Compound & Symmetry & System & Theory & Remark & Heat of formation [eV per atom] & experimental value \\
\hline
PbC$_{11}$ & #187 & - & rev-vdW-DF2 & - & 2.32 & - \\
Mo$_2$Ta$_2$S$_7$Se & #156 & - & PBE+D3(BJ) & - & -1.05 & - \\
HgCdSSe & #156 & - & PBE+D3(BJ) & - & -0.41 & - \\
NbTa$_2$Si$_6$ & #21 & - & optB88-vdW & doubtful: it includes the strain energy of another functional's geometry & -0.38 & - \\
ordered Sn$_{0.25}$Ge$_{0.75}$ & #156 & - & PET-OMAD-S (machine-learned potential) & - & 0.05 & - \\
Ni$_3$PtGe$_4$ & #6 & - & optB86b-vdW & doubtful: it includes the strain energy of another functional's geometry & -0.35 & - \\
wurtzite SiC & - & wurtzite input cell & PBEsol & - & -0.28 & SiC (cubic, F-43m): formation enthalpy = -65 kJ/mol \\
Ti$_2$W$_2$S$_3$Se$_5$ & #156 & - & PBE+D3(BJ) & - & -0.88 & - \\
CaRuO3 & I4/mcm & - & LAK & doubtful: it includes the strain energy of another functional's geometry & -2.14 & - \\
ZnSnTe$_2$ & #186 & - & PBE & - & -0.24 & - \\
AuPO$_2$ & #166 & - & MACE-MPA-0 (machine-learned potential) & - & -0.45 & - \\
ScSbSe3 & Pnma & - & PBEsol+D3(BJ)-ATM & doubtful: it includes the strain energy of another functional's geometry & -0.96 & - \\
TiN & #194 & - & PET-OMAD-S (machine-learned potential) & - & -1.72 & TiN (rock-salt (B1), Fm-3m): formation enthalpy = -338 kJ/mol, or -1.75 eV/atom (293 K) \\
NbTa$_2$HfN$_4$ & #65 & - & PET-MAD-S 1.6 (machine-learned potential) & - & -1.26 & - \\
PtHfSi & #216 & - & PBEsol & - & -1.05 & - \\
SnTaTe$_4$ & #10 & - & PET-OMat-S (machine-learned potential) & doubtful: it includes the strain energy of another functional's geometry & -0.21 & - \\
LiMgAgSn & F-43m & - & PET-MAD-S 1.6 (machine-learned potential) & - & -0.27 & - \\
Ga$_4$PAs$_2$Sb & #8 & - & PET-MAD-S 1.6+D3(BJ) (machine-learned potential) & - & -0.37 & - \\
Mo2Ir & Fm-3m & - & PBE & - & 0.54 & - \\
AlInO$_3$ & #8 & - & PBE & - & -2.16 & - \\
Al$_3$NiRu & #107 & - & PET-OMat-S (machine-learned potential) & - & -0.62 & - \\
CoRu$_5$NbTa & #71 & - & MACE-MPA-0 (machine-learned potential) & - & -0.14 & - \\
Zr4Ta4SiCN4 & C222 & - & r2SCAN & doubtful: it includes the strain energy of another functional's geometry & -0.92 & - \\
MoNbTa$_2$C$_4$ & #12 & - & MACE-MPA-0 (machine-learned potential) & - & -0.44 & - \\
AlB$_6$N$_7$ & #42 & - & r2SCAN & doubtful: it includes the strain energy of another functional's geometry & -1.22 & - \\
ordered Ru$_3$Ge$_{0.5}$Si$_{0.5}$ & #123 & - & LDA & doubtful: it includes the strain energy of another functional's geometry & 0.15 & - \\
Li$_2$AsTaO$_6$ & #146 & - & r2SCAN & doubtful: it includes the strain energy of another functional's geometry & -2.28 & - \\
CuCdPdLa & #216 & - & PBEsol & - & -0.35 & - \\
ordered Sn$_{1.5}$Ge$_{2.5}$C & #44 & - & revPBE+D3(BJ) & doubtful: it includes the strain energy of another functional's geometry & 0.57 & - \\
ordered Zr$_{0.5}$Ti$_{0.5}$C & #123 & - & PBEsol & - & -0.83 & - \\
cubic PbCsF$_3$ & #221 & - & LDA & doubtful: it includes the strain energy of another functional's geometry & -2.64 & - \\
ordered ZnSe$_{0.75}$Te$_{0.25}$ & #8 & - & PBE & - & -0.63 & - \\